compound; symmetry; theory; result
Zn3Au2Mn; Cmmm; r2SCAN meta-GGA; "principal EFG component Vzz at the Mn site 1.58 ×10²¹ V/m²; EFG asymmetry (Mn) 0.63; modulus of the manganese nuclear quadrupole coupling e²Qq/h 12.6 MHz; highest zero-field quadrupole resonance frequency of the Mn nuclei 3.55 MHz"
MgAgAs-type PdYbSb; -; r2SCAN meta-GGA; "shortest Pd–Sb bond length 2.84 angstrom; shortest Yb–Pd bond length 2.84 angstrom"
SnRh2Y; P4/mmm; r2SCAN meta-GGA; average imaginary part of the interband relative permittivity (800–2500 nm) 25
HfMn2Ge4O12; P4/nbm; r2SCAN+U; "basal-plane hole effective mass 16 m_e; hole effective mass along c 12 m_e"
Li3NiIn2O6; C2/m; r2SCAN+U; formation energy per atom -1.81 eV per atom
Cr5Rh; P4/mmm; r2SCAN meta-GGA; average imaginary part of the interband relative permittivity (800–2500 nm) 26
Ga2Ba5N4; Cmce; r2SCAN+rVV10; "logarithmic volume derivative of the magnetic moment 0.52; bulk modulus 42.8 GPa"
Bi6SbO12; R-3; r2SCAN meta-GGA; "imaginary part of the interband dielectric function at 3 eV 0.55; imaginary part of the interband dielectric function at 5 eV 6.7"